Formula & Symmetry & System & Method & Remark & Mean electron effective mass [m_e] \\
\hline
Mg3Zn3S2Se4 & No. 31 & 2/2 SL & DFT-r2SCAN & - & 0.20 \\
SnGeSi4 & I-4m2 & 1 + 1 superlattice & vdW-DF & - & 0.27 \\
Na2BiSbS3Te & Cm & 2 + 2 superlattice & DFT-PBE & - & 0.22 \\
Bi2ScAlO6 & No. 146 & 1/1 SL & DFT-PBEsol & - & 0.56 \\
Cu2ScGaO4 & P-3m1 & 1 + 1 superlattice & DFT-PBEsol & - & 0.48 \\
K2TeCl6 & No. 225 & - & PW91 & - & 0.45 \\
ordered Na0.5Li0.5Ta0.5Nb0.5O3 & No. 146 & 1/1 SL & DFT-PBE & - & 1.40 \\
ordered Ba0.5Sr0.5TiO3 & No. 99 & 2/2 SL & DFT-PBEsol & - & 0.62 \\
HfSiO4 & No. 65 & - & AM05 & - & 0.54 \\
SiSe2 & No. 72 & - & PBE+D3(BJ) & - & 0.57 \\
cubic SrZrO3 & No. 221 & - & PW91 & - & 0.50 \\
ordered Ge0.5Sn0.25Si0.25O2 & No. 1 & 2/2 SL & RPBE & - & 0.63 \\
ordered KCl0.5Br0.5 & No. 166 & - & DFT-PBE & - & 0.42 \\
ordered Ta0.5Nb0.5O2F & No. 123 & 1/1 SL & AM05 & doubtful & 0.52 \\
ordered PbSnSe0.5S0.5Te & No. 6 & 1/1 SL & DFT-PBE & doubtful: the gap is so narrow that the bands may be inverted & 0.14 \\
MgZnPI & No. 6 & 1/1 SL & DFT-PBEsol & - & 0.19 \\